According to Stillinger-Weber (force field), orthorhombic ordered Zn0.75Hg0.25Te [Amm2] (Imm2 atomic arrangement) has a volume of 30 Å³ per atom.
At the DFT-HSE06 level, manganese metatitanate-I shows a computed band gap of 3.1 eV.
According to vdW-DF-cx, rhombohedral Mn2Ni4MgGa [R-3m] has a density of states within about 0.2 eV of the Fermi energy of 0.714 states/eV per atom, a spin polarisation in the vicinity of the Fermi level of -34.90 % and a largest local magnetic moment (spin contribution) of 3.376 Bohr magnetons.
At the PET-MAD-S 1.6 (machine-learned potential) level, monoclinic HfWMo2N4 [P2/m] (under an applied pressure of 4 GPa) shows a volume of 10 Å³ per atom.
According to TPSS, monoclinic Si8C5Ge3 [Pm] has a density of states within about 0.4 eV of the Fermi energy of 0.186 states/eV per atom.
According to DFT (LDA), paraelectric hexagonal YGaO3 (remark: doubtful: it includes the strain energy of another functional's geometry) has a relative total energy (Pnma phase taken as zero) of 45.32 meV per atom.
At the PET-OMat-S (machine-learned potential) level, monoclinic Si2GeN4 [P21/m] (+2.4% (100) biaxial strain) shows an E_strain of 16.72 meV per atom and a mean in-plane normal stress in the tension-positive convention of 9.555 GPa.
According to DFT-PBE, Sc3InBN5 [R3m] has an electron effective mass m* of 0.50 m_e.